First-principles data

At the HSE06+D3(BJ) level, HfTe6VZr (space group Cm) (magnetic moments reversed on every other (110) plane) shows a maximum site-projected spin moment of 2.026 μ_B.